First-principles data

[r2SCAN] SrIr2Al3 (P6/mmm): bulk modulus = 118 GPa